Calculated properties

Formula	System	Theory	Remark	Result
gallium(III) arsenide	Mo_{Ga}	DFT (r2SCAN)	-	shortest Mo–As separation, defect charge +1 2.48 Å; off-center displacement of Mo (charge state +1) 0.09 Å; shortest Mo–As separation, defect charge -1 2.42 Å; off-center displacement of Mo (charge state -1) 0.01 Å
HfF4(100)	reaction Hf(hfac)* + F* + Hhfac(g) → Hf(hfac)2* + HF(g) at a top Hf atom (originally bonded to 6 F), 1.52 nm² cell	rev-vdW-DF2//r2SCAN+rVV10	not checked against measurements; a state may be metastable; crowded by its periodic images	energy of reaction for ligand uptake 0.19 eV
non-crystalline In–Ga–Zn oxide with [In]:[Ga]:[Zn] = 3:1:2	Zn atom (bonded to 4 O; to 5 O without the defect; 3.85 Å from the defect) at an O vacancy holding two H (charge 0; as two H on metals; the missing O was bonded to 2 In, 1 Ga and 1 Zn; nearest metals In at 2.1 Å, In at 2.1 Å, Ga at 2.3 Å, Zn at 2.8 Å and Ga at 3.3 Å)	LAK on r2SCAN geometries	such values missed their lab check; a learned potential made the glass; includes a lasting rearrangement of the glass	⁶⁷Zn quadrupole coupling C_Q (eQV_zz/h) -23.1 MHz
an isolated pair of neutral Be and Ti atoms	lowest electronic state found, relative to the separate atoms	scalar-relativistic LDA	not checked against measurements	interaction potential at an internuclear distance of 2.2 Å -1.368 eV